- CdMn₃Te₄ (cadmium manganese telluride) [P-3m1, trigonal], under 1.5 GPa: GGA-PBE volume 24 Å³ per atom